With PBEsol, we obtain for w-Ga0.75Sc0.25N:Y with Y at 2.08% of cation sites (zero stress, one Ga35Sc12YN48 SQS supercell, coherent switching path through the planar layered-hexagonal structure) (remark: not checked against measurements) a switching barrier E_b of 237.2 meV per formula unit and a relative energy of the reversed state (initial state = 0, dopants not redistributed) of 3.8 meV per formula unit. Calculations on gaseous GaMe2(OEt) (name: ethoxodimethylgallium) with ωB97M-V//ωB97X-D3(BJ) yield a ΔE_relax (cation, neutral geometry → cation geometry) of -0.86 eV. With HSE06 on r²SCAN geometries, we obtain for bulk SnO2 (P42/mnm) in which Br substitutes for 3.12 mol% of the O (dopant density 1.7×10²¹ cm⁻³) (periodic array of neutral dopants, at the undoped r2SCAN lattice, site symmetry m, no spin-orbit coupling) (remark: not checked against measurements) a calculated undoped host band gap of 2.827 eV. Calculations on fluorite-type NiSi2 (monocrystalline with (111) top facet, current flow along [10-1], zero surface specularity) with r²SCAN + a Boltzmann size-effect model (remark: not checked against measurements; its bulk resistivity comes from a calculation that missed its lab check) yield a ρ_film (5 nm, 295 K) of 28.6 μΩ·cm, a ρ_film (10 nm, 295 K) of 20.2 μΩ·cm and a ρ_film (20 nm, 295 K) of 15.7 μΩ·cm. With r²SCAN+rVV10, we obtain for the etch step CF4(g) → CF2 (on 1 O) + 2 F (each on 1 Al) (CF4 breaking its C-F bond) on clean α-Al2O3(0001) (surface unit cell of 1.37 nm²) (remark: not checked against measurements) an adsorption energy of the unreacted molecule (negative = exothermic) of -0.45 eV and a ΔE_rxn (separated reactants → product) of -2.52 eV. With PBE0-D3(BJ) on r²SCAN+rVV10 geometries, we obtain for one H2 molecule in amorphous hydrogenated silicon carbonitride (a-SiCN:H) containing 21 at.% hydrogen (Si46N32C26H28 model) (lowest-energy site in one cell, centered 2.15 Å from the nearest atom of the pristine glass, shortest H–H contact 2.15 Å) (remark: not checked against measurements; the glass is a bond-switching model; for the intact gas, which may also react with the glass) a dissolution energy (referenced to the free gas, negative if favorable) of -0.17 eV. With HSE06-D3(BJ)//r²SCAN+rVV10, we obtain for the reaction O-SiH(NMe2)2* + NH3 → O-SiH(NH2)(NMe2)* + HNMe2 (co-reactant's ligand exchange; following O-H* + SiH(NMe2)3 → O-SiH(NMe2)2* + HNMe2; the grafted Si is bonded to one O of the surface) on hydroxylated α-cristobalite SiO2(101) with 4.9 single silanols per nm² (surface cell area 1.63 nm²) (remark: r2SCAN+rVV10 missed its lab check on barriers; a higher saddle may lie on the way; the saddle covers only a later part of the step; the saddle may be that of another motion) an energy barrier measured from the adsorbed state of 0.70 eV, a TS energy vs. separated reactants of -0.01 eV, an activation energy of the reverse reaction starting from the adsorbed products of 0.54 eV and an overall barrier height, largest energy difference between any state and a later, higher one, counting desorption of 0.93 eV. Calculations on Nd-doped tetragonal (P42/nmc) ZrO2 with Nd on 18.8% of cation sites and compensating vacancies on 4.69% of O sites (zero pressure, one Zr26Nd6O61 SQS) with PBEsol (remark: the same calculation in r2SCAN+rVV10 missed its lab check; the tetragonal cell is distorted, and is tetragonal only on average; nearer to cubic than to tetragonal) yield an energy difference from the monoclinic phase, E − E_monoclinic of -78.4 meV per formula unit. With B3LYP-D4/C-PCM, we obtain for the cleavage of the Si–H bond in the Si(GeH3)2(OH)–H cluster model of SiGe by OH⁻ in aqueous solution (3 extra explicit H2O, [etchant] = 1 M, associative pathway) (remark: this method missed its lab check) a ΔG at 25 °C from the lower to the upper of the two points defining the ωB97M-V barrier of 80.0 kJ/mol. Calculations on perovskite (SrTiO3)_8 containing 4 substitutional Ca at Sr positions (one quasi-random cell, (001) film clamped to the lattice of SrVO3, space group Pm, pseudocubic axes a ≤ b) with LDA (remark: the same calculation in r2SCAN+rVV10 missed its lab check; the perovskite cell's tilts and polarity may come from its cation order; for one orientation of the dopants; the cell is polar, so this may be a frozen ferroelectric's response; r2SCAN+rVV10 missed a lab check of how strain shifts anatase's soft mode; omits the quantum motion that keeps real SrTiO3 non-polar) yield a soft-mode frequency ω_s in the a direction of 100 cm-1, a soft-mode frequency (E ∥ b) of 91 cm-1, a soft-mode frequency (E ∥ c) of 116 cm-1, a ratio of the soft-mode dielectric strength to the ionic permittivity along a of 0.18, a relative weight of the soft mode in the phonon part of the permittivity (E ∥ b) of 0.28 and a Δε_soft/ε_ion along c of 0.19. With r²SCAN+rVV10//rev-vdW-DF2, we obtain for an adlayer of atomic I on Si-terminated MnP-type RhSi(011) (axes b < a < c) (1.58 nm² cell) (remark: not checked against measurements) an E_f per adsorbate at 10.1 nm⁻² (average, referenced to I2(g)) of -1.08 eV. With ωB97M-V//ωB97X-D3(BJ), we obtain for the gas-phase dissociative ionization e⁻ + FCO → CO⁺ + F + 2 e⁻ (remark: not checked against measurements) a thermodynamic energy threshold E_thr at 0 K of 15.68 eV. Calculations on cobalt-doped o-HfO2 (Pbcn), dopant content 6.25% of cation sites, compensating oxygen-vacancy content 3.12% of oxygen sites (zero pressure, one Hf30Co2O62 SQS) with HSE06 on r²SCAN+rVV10 geometries (remark: not checked against measurements) yield a ΔE_HOMO relative to the polar Pca2_1 phase, aligned at the anions of 0.28 eV and a CBM relative to the polar Pca21 phase's CBM, anion-aligned of 0.04 eV. Calculations on cubic Al in Fm-3m (tensile axis [100], superimposed isotropic tension held at 2 GPa, remaining stresses relaxed, with the hydrostatically expanded crystal as the stress and strain reference) with r²SCAN (remark: not checked against measurements; approximate; only a few wavevectors were tested) yield a σ_true at first loss of stability (by phonon softening) of 11.0 GPa and a relative elongation ΔL/L_0 at the first loss of stability of 17.8 %. With unimolecular rate theory on ωB97M-V//PBE0-D3(BJ), we obtain for gaseous NHCHCHNH (10 Pa in N2 diluent (100 Pa)) (remark: this method missed its lab check on main-group rates; faster routes may be missing) a log₁₀ k_uni,tot (s⁻¹), upper bound for one-step decomposition at T = 100 °C of -36.3, a log₁₀ k_uni,tot (s⁻¹), upper bound for one-step decomposition at T = 200 °C of -24.9, a log₁₀ k_uni,tot (s⁻¹), upper bound for one-step decomposition at T = 300 °C of -17.6, a log₁₀ k_uni,tot (s⁻¹), upper bound for one-step decomposition at T = 400 °C of -12.4 and a temperature for an upper-limit total one-step unimolecular decomposition rate of 0.01 s⁻¹ of 800 °C. With LAK, we obtain for orthorhombic La2Te5 in Cmcm (r2SCAN-relaxed structure, a < c < b) (remark: without dispersion, so weakly bound layers or chains may lie too far apart) a mean Fermi velocity v_F of 14.8 ×10⁵ m/s. Calculations on Si-H bond oxidation by HO2⁻ in water (Si cluster model Si(SiH3)2F-H) (multistep oxidation in 1 M etchant with 3 extra explicit solvent waters) with DLPNO-CCSD(T)/CBS//B3LYP-D4 plus ωB97M-V/SMD solvation (remark: this method missed its lab check; no saddle was found, so a constrained structure stands in for it) yield a Gibbs free energy change at 25 °C from the separated reactants to transition state 1 (Si-O bond-forming step) of 18.8 kJ/mol. With LDA, we obtain for wz-GaN:Mg,W with 6.25% Mg and 2.08% W as percentages of all cation sites (zero pressure, one Ga44Mg3WN48 SQS) (remark: the same calculation in r2SCAN+rVV10 missed its lab check) an ion-clamped dielectric constant perpendicular to c of 5.80 and an electronic contribution-only relative permittivity ε_∞,33, 3 ∥ c of 6.05. Calculations on a Ga atom (bonded to 5 O at 1.80 to 2.06 Å) in In-Ga-Zn oxide (amorphous, 3:2:1 metal atomic ratio) (quenched structure 2, no defects) with r²SCAN with semicore states (remark: such values missed their lab check; a learned potential made the glass) yield a C_Q(⁷¹Ga) of -27.6 MHz. With r²SCAN, we obtain for the tetragonal P42/nmc phase of HfO2 with Gd (12.5% of cation sites) and Ce (6.25% of cation sites), charge-balanced by vacancies on 3.12% of the O sublattice (zero pressure, one Hf26Gd4Ce2O62 SQS) (remark: the same calculation in r2SCAN+rVV10 missed its lab check; the tetragonal cell is distorted, and is tetragonal only on average) a mean static relative permittivity at constant strain of 28.6, a lowest eigenvalue of the clamped static dielectric tensor of 26.2, a second-largest principal static permittivity at constant strain of 27.6 and a maximum principal static dielectric constant, strain-clamped of 32.0. With ωB97M-V//ωB97X-D3(BJ), we obtain for gaseous SnHI (name: hydridoiodotin) a ΔE_relax (cation, neutral geometry → cation geometry) of -0.15 eV and a negative-ion energy change on relaxing from the neutral's geometry of -0.17 eV. Calculations on the 28 Zn atoms in In-Ga-Zn oxide (amorphous, 2:1:2 metal atomic ratio) (quenched structure 4, no defects) with LAK on r²SCAN geometries (remark: such values missed their lab check; a learned potential made the glass) yield an average magnitude of the ⁶⁷Zn quadrupole coupling constant C_Q over all Zn atoms of 21.7 MHz, a site-averaged magnitude of the ⁶⁷Zn NMR quadrupolar coupling C_Q (22 sites with 4 O in the first coordination shell) of 21.9 MHz and a site-averaged magnitude of the ⁶⁷Zn NMR quadrupolar coupling C_Q (5 sites with 5 O in the first coordination shell) of 19.3 MHz. With r²SCAN, we obtain for an O atom (bonded to 4 In; 3.50 Å from the defect) at an O vacancy (charge 0; the missing O was bonded to 2 In and 1 Ga; nearest metals Ga at 1.6 Å, In at 2.2 Å, In at 2.6 Å, Ga at 3.0 Å and In at 3.6 Å) in indium gallium oxide (amorphous, 3 In per 1 Ga) (remark: such values missed their lab check; a learned potential made the glass) a ¹⁷O C_Q of -2.23 MHz and an asymmetry parameter η of the electric field gradient tensor of 0.48. Calculations on hexagonal Rh3CaB2 in P6/mmm (r2SCAN-optimized geometry) with r²SCAN + Boltzmann transport with a constant mean free path (remark: not checked against measurements) yield a three-axis average of the transverse orbital MR at a field-mean free path product of 100 T nm of 1.7 %, a three-axis average of the transverse orbital MR at a field-mean free path product of 1000 T nm of 48 %, a longitudinal orbital MR (three-axis average, field × mean free path = 100 T nm) of 0.34 % and a longitudinal orbital MR (three-axis average, field × mean free path = 1000 T nm) of 9.1 %. Calculations on an N atom (bonded to 3 Si at 1.70 to 1.79 Å; 3.3 Å from the defect's centre; 3.7 Å into the amorphous Si3N4 from the interface) at an N vacancy (charge 0; spin moment 1 μB; 5.8 Å into the amorphous Si3N4 from the interface) in a stack of Si3N4 capped with SiO2 with PBEsol ΔSCF on HSE06 geometries (remark: atoms' shifts narrowly missed their lab check; one small model of the interface; atoms move off their sites) yield a N 1s core-level shift in the initial-state approximation, with respect to the same atom in the absence of the defect of -0.26 eV and a contribution of final-state screening to the nitrogen 1s XPS shift compared with the same atom without the defect of 0.01 eV. Calculations on Si-alloyed polar Pca2₁ HfO2 with Si on 6.25% of cation sites ((001) thin film, in-plane biaxial strain -1%, one Hf30Si2O64 quasirandom supercell, homogeneous ferroelectric switching along the Pbcm path in which O²⁻ penetrates the cation planes) with r²SCAN (remark: not checked against measurements) yield a switching barrier E_b of 202.2 meV per formula unit, a relative energy of the reversed state (initial state = 0, dopants not redistributed) of -0.3 meV per formula unit and a switched charge density along c divided by two (P_s) of 81.2 μC/cm². With r²SCAN, we obtain for the 12 O atoms (those within 4 Å of the defect) at an O vacancy (charge +2; the missing O was bonded to 4 In; nearest metals In at 2.2 Å, In at 2.2 Å, In at 2.7 Å, In at 3.4 Å and In at 3.7 Å) in amorphous In-Ga-Zn oxide (In:Ga:Zn = 4:1:1) (remark: not checked against measurements; a learned potential made the glass; includes a lasting rearrangement of the glass; without the cell's charged background, about 0.2 eV higher per unit of positive charge) an average O 1s XPS binding-energy shift (initial-state approximation, referenced to the same atoms without the defect) of -0.03 eV. With PBE0-D3(BJ)/SMD//B3LYP-D4, we obtain for the aqueous SiF3-H + HF2⁻ reaction (Si-H bond broken) (3 extra explicit H2O, [etchant] = 1 M, associative pathway) (remark: this method missed its lab check; no saddle was found, so a constrained structure stands in for it; in ωB97M-V/SMD it lies below a neighboring minimum, so is no barrier from that side) a Gibbs free energy change at 25 °C from the separated reactants to transition state 1 (Si-F bond-forming step) of 30.4 kJ/mol. Calculations on Au migration by the interstitial mechanism in CoSi2 in Fm-3m with r²SCAN yield a Bader charge on Au in the most stable configuration of -1.69 e, a magnetic moment of Au in the lowest-energy state of 0.0 μ_B, a ground-state relaxation volume of 14.8 Å3, a closest Au-Si contact in the lowest-energy structure of 2.50 Å and a closest Au-Co contact in the lowest-energy structure of 2.66 Å. Calculations on the reaction N-H* + HfCl4 → N-HfCl3* + HCl on amorphous Si3N4 with 4.3 F and 4.3 NH per nm² (1.16 nm² cell) with ωB97M-V//r²SCAN+rVV10 (remark: not checked against measurements; its edge-sharing tetrahedra may be unusually reactive; one patch of a glass that a learned potential made; the slab has a lower form) yield an E(adsorbed products) − E(separated reactants) of -0.07 eV, an overall reaction energy, separated reactants to separated products of 0.26 eV and a desorption energy of the gaseous by-product of 0.33 eV. With HISS, we obtain for low-density amorphous InGaZnO4 (mass density 4.75 g/cm³) containing an O_i defect (site with a peroxo group for q = 0, binding Zn (1.92 Å) and In (2.20 Å) through one O, and two In (2.14, 2.31 Å) through the other) (remark: a learned potential made the glass; not checked against measurements, and a related check on crystals missed; one site in one model; includes a lasting rearrangement of the glass) a (0/2−) level's depth below the conduction band minimum of 1.03 eV and a (0/2−) level relative to the valence band maximum of 2.61 eV. Calculations on the reaction (1/2) Ni2(C5H5)2(CO)2(cr) → NiC6H5O(g) (P-1 molecular crystal, primitive cell of 4 formula units, disorder represented by an ordered model) with PBE0-D4//rev-vdW-DF2 (remark: the same calculation in rev-vdW-DF2 missed its lab check on differences between like compounds) yield an electronic sublimation energy (no vibrational corrections) of 120.9 kJ/mol and a molar enthalpy of sublimation at T = 298 K, taken as the electronic sublimation energy minus 2RT of 116.0 kJ/mol.